Calculated properties

We ran PBEsol on neutral $\mathrm{P_{Ni}}$ in YNiP [P6$_{3}$/mmc] (36-atom supercell) and found that its D(E) averaged from about 0.4 eV below to about 0.4 eV above E$_{F}$ is 0.505 states/eV per atom.

We ran PBEsol on Fe substituting for Ru in Ca6RuO8 [Fm-3m] (1 in 4) and found that its D(E) averaged from about 0.4 eV below to about 0.4 eV above E$_{F}$ is 0.207 states/eV per atom, its spin polarisation in the vicinity of the Fermi level is -86.95 %, its M$_{tot}$ per cell is 12 μ_B and its maximum local spin moment is 3.898 μ_B.

We ran WC on the (001) BaAuGa$_{2}$ surface [Cmcm] (d$_{slab}$ = 14.4 Å) and found that its D(E) averaged from about 0.2 eV below to about 0.2 eV above E$_{F}$ is 0.526 states/eV per atom.

We ran HSE12 on $\mathrm{N_{O}}$ (next to 2 Ir) in Ca$_{2}$Ir$_{2}$O$_{7}$ [I4$_{1}$/amd] (substituted fraction x = 1/28) and found that its D(E) averaged from about 0.4 eV below to about 0.4 eV above E$_{F}$ is 0.136 states/eV per atom.

When neutral $\mathrm{v_{In}}$ in Cu$_{7}$In [Fm-3m] (supercell of 32 atoms, under indium-rich conditions) is calculated with r2SCAN+D3(BJ)-ATM (remark: doubtful), the defect formation enthalpy ΔH$_{f}$ is 1.13 eV.

We ran vdW-DF-cx on the (11-20) surface of BaIrSbO6 [P312] (10.6 Å film) and found that its magnetization M is 0.11 Bohr magnetons per atom.

When the (001) Mn$_{4}$CuS$_{8}$ surface [F-43m] (d$_{slab}$ = 13.8 Å) is calculated with PBEsol (remark: not the ground state; doubtful), the work function Φ is 5.32 eV.

We ran LDA on the (0001) surface of Ni2InGa2 [P-3m1] (9.7 Å film) (remark: doubtful: it includes the strain energy of another functional's geometry) and found that its E$_{surf}$ is 1.60 J m-2.

We ran r2SCAN+SOC on the (10-10) Ag$_{2}$CrO$_{2}$ surface [P-3m1] (d$_{slab}$ = 5.0 Å) and found that its E$_{surf}$ is 1.21 J m-2.

When the (110) Sr$_{2}$MgSn surface [Fm-3m] (d$_{slab}$ = 17.0 Å) is calculated with LDA (remark: doubtful: it includes the strain energy of another functional's geometry), the E$_{surf}$ is 0.64 J m-2.

We ran r²SCAN on neutral $\mathrm{v_{O}}$ (site 3 of 3) in AlZrTaO$_{6}$ [P4$_{2}$nm] (36-atom host supercell, chemical potentials taken from the elemental phases) and found that its defect formation enthalpy ΔH$_{f}$ is 7.06 eV.

When $\mathrm{Si_{P}}$ in Sr$_{2}$PAt [R-3m] (substituted fraction x = 1/7) is calculated with HSE06, the calculated energy of the lowest unoccupied state relative to the highest occupied state is 0.982 eV, the M$_{tot}$ per cell is 1 μ_B and the maximum local spin moment is 0.192 μ_B.

We ran r2SCAN+SOC on the (10-11) MgZr$_{2}$ surface [C2/m] (d$_{slab}$ = 5.5 Å) and found that its D(E) averaged from about 0.2 eV below to about 0.2 eV above E$_{F}$ is 0.865 states/eV per atom.

When $\mathrm{Ca_{Rb}}$ in RbBaRhF$_{6}$ [F-43m] (substituted fraction x = 1/4) is calculated with r²SCAN, the M$_{tot}$ per cell is 1 μ_B and the maximum local spin moment is 0.197 μ_B.

When V substituting for Nb in NbPd2Al3 [P4/mmm] (1 in 4) is calculated with r²SCAN, the D(E) averaged from about 0.4 eV below to about 0.4 eV above E$_{F}$ is 0.362 states/eV per atom.

When Ir12CoRu2 [I4/m] is calculated with PBEsol+DMFT, the largest paramagnetic-state d-shell local moment at long times is 0.520 μ_B, the largest instantaneous d-shell magnetic moment is 1.582 μ_B and the mass enhancement factor is 1.157.